* In3AlAs4 [P-43m, cubic], interstitial Mo, atomically ordered alloy: DD-RSH-CAM (remark: a lower state may be missing; a charge may not be stable; this method missed its lab check on levels) luminescence band width at 300 K for capture of an electron by the defect with charge +3 0.22 eV
* alpha-Al2O3 [R-3c], C on Al's site next to a vacancy of Al, charge -2, atom: O with 1 C at 1.29 Å and 2 Al at 1.97 to 2.01 Å, 1.3 Å from the defect: DFT-r2SCAN ground-state q_Bader(O) -1.38 e, Δq_Bader(O) relative to the pristine bulk 0.29 e
* low-temperature Ni3Sn2, DFT-r2SCAN optimised structure, b_0 < a_0 < c_0: PBEsol + Boltzmann transport with a constant mean free path (remark: the same calculation in r2SCAN missed its lab check) 295 K Hall concentration (unsigned, from the mean Hall coefficient) 4.72 ×10²² cm⁻³, ratio of Hall mobility to mean free path (in nm) at 295 K 0.929 cm² V⁻¹ s⁻¹
* amorphous SiBCN containing 8 atomic percent hydrogen (modeled as Si28B24N54C8H10), reaction Si-N + NH3 → Si-NH2 + H-N of one molecule with one Si-N bond, at the bond with the lowest-energy activated complex found: rev-vdW-DF2 on r²SCAN+rVV10 geometries (remark: barely checked against measurements; the glass is a bond-switching model; this glass's gap and easiest reactions may be those of defects; probably about 0.2 eV too low, to judge by coupled cluster on molecules) activation barrier ΔE‡ referenced to the molecule's most stable precursor state at the bond 0.73 eV
* InGaZnO4 in the amorphous phase, O atom (bonded to 3 In and 1 Zn; 3.20 Å from the defect) at an O vacancy holding one H (charge -1; as H on metal; the missing O was bonded to 2 In, 1 Ga and 1 Zn; nearest metals In at 1.6 Å, In at 2.0 Å, Zn at 2.2 Å, Ga at 3.3 Å and Ga at 3.4 Å): LAK on r²SCAN geometries (remark: such values missed their lab check; a learned potential made the glass; metals trap two of the electrons, and in HSE06 such forms are almost never as stable as charge +1) ¹⁷O quadrupole coupling constant (C_Q) 1.28 MHz
* bond scission of adsorbed MoOCl2 that gives MoCl2* and O* on molybdenum (321): optB88-vdW//rev-vdW-DF2 (remark: the same calculation in rev-vdW-DF2 missed its lab check) activation energy (E_a) relative to the adsorbed reactant state 0.36 eV
* Ta2Be [I4/mcm], (101) top surface, current along [11-1], single crystal with fully diffuse surfaces: r²SCAN + a Boltzmann size-effect model (remark: not checked against measurements; its bulk resistivity comes from a calculation that missed its lab check) 295 K resistivity of a 5 nm-thick film 46.7 μΩ cm, 295 K resistivity of a 10 nm-thick film 39.4 μΩ cm, 295 K resistivity of a 20 nm-thick film 35.9 μΩ cm
* the reaction RhCp(CO)2* + H* → Rh(CO)2* + CpH* on Rh(211): harmonic transition-state theory on optB88-vdW//rev-vdW-DF2 (remark: the same calculation in rev-vdW-DF2 missed its lab check on barriers; the saddle is only one stage's, and another may be higher; DFT didn't follow the whole path) log10 of the reverse rate constant in s⁻¹ at 300 °C, per site at unit coverages 6.9
* α-cristobalite SiO2(101) with 4.9 single silanols per nm², reaction O-H* + SiMe3(NEt2) → O-SiMe3* + HNEt2 (first ligand exchange), 1.63 nm² cell: rev-vdW-DF2//r²SCAN+rVV10 (remark: r2SCAN+rVV10 missed its lab check on barriers; the saddle covers only part of the step) energy barrier measured from the adsorbed state 0.69 eV, TS energy vs. separated reactants -0.24 eV, barrier for the back reaction of the adsorbed products 1.08 eV, ΔE‡_overall, largest rise from any state to a subsequent one, desorption step included 0.69 eV
* the third intermediate in the aqueous cleavage of the Si-N bond of Si(NH2)3-NH2 (a cluster model of silicon nitride) by water (helped by H3PO4), 3 further explicit waters, etchant at 1 mol/L, associative path; at this point: adduct: ωB97M-V/SMD//B3LYP-D4 WBI of the Si–N bond to the leaving group 0.45, net atomic charge of the silicon centre from intrinsic atomic orbitals 1.74 e, IAO charge q(N) of the leaving atom -0.77 e, new-bond Si–O Wiberg index 0.68
* the aqueous equilibrium [Zr(OH)2(H2O)6]²⁺ + C5H8O2 ⇌ [Zr(C5H7O2)(OH)(H2O)4]²⁺ + 3 H2O, ligand, in any protonation state: acetylacetonate: r²SCAN-D4/SMD//B3LYP-D4 with no outer waters (remark: not checked against measurements, and ωB97M-V/SMD's mean absolute error on binding constants is 8.1 log units) log_10 K (25 °C) 10.3
* a free-standing (100) film of 7 cation layers cut from tetragonal (P42/nmc) HfO2, indexed on a 3.6 × 3.6 × 5.2 Å cell, bare: r²SCAN on r²SCAN+rVV10 geometries (remark: not checked against measurements) surface energy σ (mean of both faces) 1.58 J m-2, relative energy ΔE referenced to monoclinic P21/c bulk 666.5 meV per cation, bulk energy difference ΔE, parent phase minus monoclinic (P21/c) phase 147.5 meV per cation, abs. face-to-face vacuum-level offset 0.00 eV